AlP (space group F-43m) doped with C to 1.5×10²¹ cm⁻³ (6.25% substitution of P), periodically repeated neutral dopants, lattice constants fixed at the undoped r2SCAN values, no SOC by DFT-r2SCAN (remark: not checked against measurements) -> shift on doping of the lowest level into which the conduction band edge splits 0.058 eV, spectral weight of the lowest level into which the conduction band edge splits 66 %, shift on doping of the second-lowest level into which the conduction band edge splits 0.230 eV, spectral weight of the second-lowest level into which the conduction band edge splits 32 %
near-interface oxygen vacancy in the a-Al₂O₃/SnO(001) stack, molecular O₂ reference state, Fermi level at Ev of SnO, site bonded to 3 Al lying 1.5 Å into amorphous Al₂O₃ from interface 2 by HISS (remark: one site in one model; not checked against measurements) -> formation energy (charge +1) 7.07 eV, formation energy (charge 0) 6.79 eV
amorphous HfO₂ with 6.7 F atoms/nm², O atom (bonded to C; one of 5 alike) of intact adsorbed Mo(CO)6, adsorbate coverage of 0.84 per nm² by HSE06 ΔSCF on r2SCAN+rVV10 geometries (remark: its lab check passed, but had no case like this; one small patch, and a learned potential made the glass; the surface is metastable, as it has a lower form) -> core-level O 1s binding energy (from the vacuum level of the adsorbate-free surface, calibrated to one measured line) 539.85 eV, core-level O 1s binding-energy shift (relative to the substrate's own line) 4.23 eV
cubic In₂O₃, Hf_In-Zn_In pair, charge 0, on the In site with 6 O at 2.13 to 2.23 Å and the In site with 6 O at 2.18 Å, atom: Hf with 6 O at 2.03 to 2.19 Å, part of the defect by r2SCAN ΔSCF (remark: such values missed their lab check, which had only other elements; the frozen core may make Hf's shifts 10 to 20% too large) -> core-level Hf 4f binding-energy shift (relative to Hf on In's site at charge +1) -0.49 eV, initial-state part of the Hf 4f shift (relative to Hf on In's site at charge +1) -0.48 eV, final-state (screening) part of the Hf 4f shift (relative to Hf on In's site at charge +1) -0.01 eV
4H-SiC (space group P63mc), Al on Si's site next to Al on Si's site, 4H polytype, charge 0, spin 1, on the quasi-cubic site of Si and the quasi-cubic site of Si, about Cs symmetry, nucleus: Si with 4 C at 1.86 to 1.90 Å, 3.75 Å from the atom with the most spin by DFT-HSE06 (remark: the ground state is unsure; probably depends on the cell's size; the isotropic part lacks core polarization) -> principal ²⁹Si hyperfine value (smallest in size) 9.01 MHz, principal ²⁹Si hyperfine value (middle in size) 9.90 MHz, principal ²⁹Si hyperfine value (largest in size) 10.8 MHz
corundum (Al₂O₃), Ga_Al-N_O pair, lowest-energy configuration for each charge state by DFT-HSE06 (remark: not checked against measurements) -> relaxation volume (charge -1, Fermi level at the valence band top) 6.1 Å³, relaxation volume (charge -1, Fermi level at the conduction band bottom) -2.1 Å³, slope of the formation energy with tensile biaxial strain in the (001) plane (charge -1, Fermi level at the valence band top) -251 meV/%, slope of the formation energy with tensile strain under uniaxial stress along [100] (charge -1, Fermi level at the valence band top, minimum over orientations) -96 meV/%, slope of the formation energy with tensile strain under uniaxial stress along [100] (charge -1, Fermi level at the valence band top, maximum over orientations) -78 meV/%
amorphous gallium zinc oxide with an atomic Ga:Zn ratio of 1:5, Zn atom (bonded to 4 O; 3.63 Å from the defect) at an O vacancy holding one H (charge +1; as H on metal; the missing O was bonded to 1 Ga and 2 Zn; nearest metals Ga at 1.8 Å, Zn at 1.9 Å, Zn at 2.4 Å, Zn at 3.3 Å and Zn at 3.6 Å) by DFT-r2SCAN (remark: such values missed their lab check; a learned potential made the glass) -> quadrupole coupling C_Q of ⁶⁷Zn -25.9 MHz, field-gradient asymmetry η 0.81
reaction [Co(H₂O)₆]²⁺ + C₆H₈N₃O₂⁻ ⇌ [Co(C₆H₈N₃O₂)(H₂O)₃]⁺ + 3 H₂O in aqueous solution, ligand, in any protonation state: L-histidinate by ωB97M-V/SMD//B3LYP-D4 with 12 explicit outer waters (remark: this method missed its lab check; the method's mean absolute error on like measurements is 2.5 log units) -> log10 of the binding constant at 25 °C 12.0, standard Gibbs energy of reaction at 25 °C -68.6 kJ/mol
aqueous Si-N scission with OH⁻ as the etching species (SiF₃-NHCH₃ cluster for SiCN), plus 3 explicit H2O, etchant conc. 1 M, proceeding associatively on a path other than the lowest found by DLPNO-CCSD(T)/CBS//B3LYP-D4 plus ωB97M-V/SMD solvation (remark: this method missed its lab check; ωB97M-V's Si-N barriers are far below those from measured etch rates) -> Gibbs energy barrier at 25 °C (largest rise from the reactants or any minimum reached first) 44.0 kJ/mol
amorphous multicomponent oxide with In, Ga and Zn cations in a mole ratio of 5:1:6, hydroxyl's H at an O vacancy holding two H (charge +2) by LAK on r2SCAN geometries (remark: such values missed their lab check, which had only other elements; a learned potential made the glass; some sites include a lasting rearrangement of the glass) -> size of the quadrupole coupling C_Q of ²H (mean over 7 sites) 0.198 MHz, size of the quadrupole coupling C_Q of ²H (lowest of 7 sites) 0.106 MHz, size of the quadrupole coupling C_Q of ²H (highest of 7 sites) 0.283 MHz, scatter (1σ) of the size of the quadrupole coupling C_Q of ²H (over 7 sites) 0.066 MHz
reaction RhCl₃(g) + SiHCl₃(g) → Rh(SiCl₃)Cl₂(g) + HCl(g) by ωB97X-D3(BJ) -> H-Cl distance (new bond in the second product) 1.28 Å, H-Cl Mayer bond order (new bond in the second product) 0.99
near-interfacial C_i defect in the Al₂O₃-on-4H-SiC(0001) structure, interface 2 between 4H-SiC (C face, (000-1)) and amorphous Al₂O₃, 1.7 Å into the Al₂O₃, bonded to 1 Al + 2 O at charge 0, to 2 Al + 1 O at charge -4 by HISS (remark: one site in one model; includes a wider rearrangement of the stack; involves a charge that breaks a bond of the interface's own; the defect moves or rebonds away from this site; not converged with the cell's size; the same calculation in HSE06 missed its lab check) -> effective correlation energy U (charge -3) -1.47 eV
the third transition state in the aqueous cleavage of the Si-N bond of Si(OH)3-NHSiH3 (a cluster model of silicon nitride) by OH⁻, 6 further explicit waters, etchant at 1 mol/L, associative path; at this point: Si-N breaks by B3LYP-D4/C-PCM -> Si-N distance (bond to the leaving group) 2.317 Å, magnitude of the imaginary frequency 142 cm-1
Si3Ge (P-4m2) with Zn on 2.08% of the Si sites (7.5×10²⁰ cm⁻³), ordered alloy, periodic array of neutral dopants, site beside 2 Si and 2 Ge, at the undoped r2SCAN lattice, site symmetry mm2, no spin-orbit coupling by TASK on r2SCAN geometries (remark: not checked against measurements; another form is close in energy, and other methods may prefer it) -> shift of the valence band edge on doping (aligned at the host's cores) 0.259 eV, spectral weight kept by the valence band edge 86 %, share of the valence band edge on Zn 5.7 %, shift of the conduction band edge on doping (aligned at the host's cores) 0.087 eV, spectral weight kept by the conduction band edge 97 %, share of the conduction band edge on Zn 0.9 %
hexagonal Ta₅N₆ (space group #193), F trapped at a vacancy of N, F coordination: 4 Ta + 4 N, incl. E_f of the N vacancy, μ_F from F₂(g), μ_N from elemental N by RPBE on rescaled r2SCAN geometries (remark: not checked against measurements; the real crystal is probably full of vacancies, unlike this ideal one) -> solution energy (without zero-point energy) -0.31 eV, solution energy (with zero-point energy from r2SCAN) -0.29 eV
gas-phase reaction MoCl4(NMe2) → MoCl4 + NMe2 by a collision-limit estimate on ωB97M-V//PBE0-D3(BJ) (remark: not checked against measurements; unsure, as CCSD(T) disagrees) -> log10 of an upper bound on the high-pressure rate constant in s⁻¹ (200 °C) 1.4